Computed values

Crystal  Space group  Case  Theory  Result  expt.
Ti2Au5As2  Cm  -  r2SCAN+rVV10  magnetic moment 0.00 μB per atom  -
Zr2CO2  P21/m  -  r2SCAN+rVV10  V/N 12.2 Å³ per atom  -
CdIn2GeAs4  P-42m  (110) surface  r2SCAN+rVV10  surface energy σ 0.65 J/m^2  -
TlBiTe2  R-3m, No. 166  -  r²SCAN  mass per unit volume 7.74 g/cm³; energy relative to the most stable decomposition products 53 meV per atom; cohesive energy (E_coh) 2.53 eV atom⁻¹; DOS at EF 0.05 per eV per atom  TlBiTe2 (rhombohedral, R-3m): density = 8.06 g/cm³ (experimental density)
Mn  P4132, No. 213  -  r²SCAN  bulk modulus B0 69 GPa  Mn (I-43m): bulk modulus = 124 GPa (compressibility)
DyFe4Si2  Pnnm  -  r²SCAN  bulk modulus B0 138 GPa  -
SrAuSnF7  Ima2, No. 46  -  PET-MAD, harmonic, on a structure that the potential relaxed and DFT didn't  lowest Γ-point optical phonon frequency from a machine-learned potential (negative if imaginary) -26 cm⁻¹; highest zone-centre mode wavenumber from an ML force field neglecting LO/TO splitting 633 cm⁻¹; minimum phonon frequency over cell-doubling q-points with a machine-learned interatomic potential (negative values denote imaginary frequencies) -27 cm⁻¹; wavenumber of the largest imaginary mode from a machine-learned force field (written as negative, 0 if absent) -27 cm⁻¹; highest phonon frequency from a machine-learned interatomic potential 633 cm⁻¹  -
Zn3CoTe5  Pmn21, No. 31  -  r2SCAN+rVV10  mass per unit volume 6.35 g/cm³; energy relative to the most stable decomposition products 51 meV per atom; cohesive energy (E_coh) 2.88 eV atom⁻¹  -
Sr2ZnO2(SO4)  P21, No. 4  -  r²SCAN  V/N 14.6 Å³ per atom  -
Cs2NaAlBi2  Ibam, No. 72  -  r²SCAN  E_f -0.53 eV atom⁻¹  -
Rh2O3(II)-type Fe2O3  -  -  r²SCAN  shear modulus 88 GPa; elastic modulus 230 GPa  Fe2O3 (hematite, R-3c): Young's modulus = 275 GPa; Fe2O3 (α-Al2O3 type (trigonal), R-3c): shear modulus = 91.04 GPa (polycrystal, 298 K, resonance)
ScAl(BO3)2  R-3, No. 148  -  AFQMC on cohesion (with the RPA's size correction)  AFQMC atomization energy per atom 6.78 eV atom⁻¹; correlation fraction of the cohesive energy (E_coh^corr/E_coh) 28 %  -